Compound & Symmetry & Theory & Remark & ΔE_mix vs. C2/m AgPS₃ and C2/m AgSbS₃ [meV per atom] \\
\hline
monoclinic Ag₂PS₆Sb & Cm, No. 8 & PBE+D3(BJ) & doubtful: the cell and its end members may not have kept one structure & -0.218 \\